Simulation summary

Calculations on TaNbSi₂C₄ (P3m1) (uniaxial strain ∥ [112̄0]: -1.6%) with r2SCAN yield a length of lattice vector a of 3.215 Å, a cell length c of 11.02 Å, a mass per unit volume of 6.430 g/cm³, an average nearest-neighbor distance ⟨d_NN⟩ of 1.951 Å, a minimum first-shell coordination distance d_min of Nb of 2.038 Å and a maximum first-shell bond length around niobium of 2.210 Å.
Calculations on SrAl2C2 (P-3m1) with r2SCAN yield a length of lattice vector a of 3.519 Å, a cell length c of 6.587 Å, a mass per unit volume of 3.894 g/cm³, an average nearest-neighbor distance ⟨d_NN⟩ of 2.237 Å, a minimum first-shell coordination distance d_min of C of 2.086 Å and a maximum first-shell bond length around carbon of 2.139 Å.
Calculations on PNO (I212121) with r2SCAN yield a length of lattice vector a of 4.441 Å, a length of lattice vector b of 4.770 Å, a cell length c of 7.015 Å, a mass per unit volume of 2.725 g/cm³, an average nearest-neighbor distance ⟨d_NN⟩ of 1.570 Å and a minimum distance from P to any other atom of 1.558 Å.
Calculations on wurtzite GaN (P63mc) with r2SCAN yield a length of lattice vector a of 3.189 Å, a cell length c of 5.194 Å, a mass per unit volume of 6.079 g/cm³, an average nearest-neighbor distance ⟨d_NN⟩ of 1.949 Å and an average distance between Ga and its 4 nearest neighbours of 1.951 Å. As measured, it has a = 3.189, c = 5.185 Å (hexagonal) and a density of 6.15 g/cm³ (wurtzite).
With r2SCAN, we obtain for FeTeSe (Pmn21) a length of lattice vector a of 3.743 Å, a length of lattice vector b of 5.008 Å, a cell length c of 6.013 Å, a mass per unit volume of 7.733 g/cm³ and an average nearest-neighbor distance ⟨d_NN⟩ of 2.447 Å.
Calculations on HgZn₂AgMg₂ (C2/m) ((001) in-plane biaxial strain of +0.75%) with PBEsol yield a length of lattice vector a of 9.272 Å, a length of lattice vector b of 5.207 Å, a cell length c of 5.503 Å, a mass per unit volume of 7.456 g/cm³, an average nearest-neighbor distance ⟨d_NN⟩ of 2.789 Å and a minimum first-shell coordination distance d_min of Mg of 3.083 Å.
With r2SCAN, we obtain for LaNa₂KI₆ (R3) a length of lattice vector a of 8.198 Å, a cell length c of 22.49 Å, a mass per unit volume of 3.751 g/cm³, an average nearest-neighbor distance ⟨d_NN⟩ of 3.216 Å, a minimum first-shell coordination distance d_min of Na of 3.179 Å and a maximum first-shell bond length around sodium of 3.308 Å.
Calculations on Hg₂Be₂STe₃ (Pmm2) ((001) in-plane biaxial strain of -1%) with HSE06 yield a length of lattice vector a of 4.061 Å, a length of lattice vector b of 4.126 Å, a cell length c of 12.29 Å, a mass per unit volume of 6.726 g/cm³, an average nearest-neighbor distance ⟨d_NN⟩ of 2.503 Å and a minimum first-shell coordination distance d_min of Hg of 2.579 Å.
Calculations on HfBaS₃ (C2/m) with r2SCAN yield a length of lattice vector a of 12.04 Å, a length of lattice vector b of 6.917 Å, a cell length c of 6.303 Å, a mass per unit volume of 5.303 g/cm³, an average nearest-neighbor distance ⟨d_NN⟩ of 2.664 Å and a β (conventional cell) of 100.7 °.
With r2SCAN+D3(BJ), we obtain for NbOBr₂ (C2) a length of lattice vector a of 14.00 Å, a length of lattice vector b of 3.879 Å, a cell length c of 7.016 Å, a mass per unit volume of 4.859 g/cm³, an average nearest-neighbor distance ⟨d_NN⟩ of 2.222 Å and a β (conventional cell) of 105.4 °.
Calculations on Nb₂HfO₇ (Pa3̄) with r2SCAN yield a length of lattice vector a of 9.195 Å, a mass per unit volume of 4.069 g/cm³, an average nearest-neighbor distance ⟨d_NN⟩ of 1.856 Å, a minimum first-shell coordination distance d_min of Hf of 2.069 Å and a maximum first-shell bond length around hafnium of 2.069 Å.
With r2SCAN, we obtain for SnCaBa₂Te₄ (P2/m) a length of lattice vector a of 8.244 Å, a length of lattice vector b of 4.752 Å, a cell length c of 8.262 Å, a mass per unit volume of 5.133 g/cm³, an average nearest-neighbor distance ⟨d_NN⟩ of 3.311 Å and a β (conventional cell) of 109.3 °.